DFT results

We ran PBEsol on substitutional Ti on the Sc site at the Σ5 (210)[001] symmetric tilt grain boundary in L1₂-ordered Al3Sc (one segregated atom for every 1.12 nm² of boundary) (remark: not checked against measurements) and found that its lowest segregation energy, referenced to a substitutional site in bulk Al3Sc (negative values favour segregation) is -0.06 eV.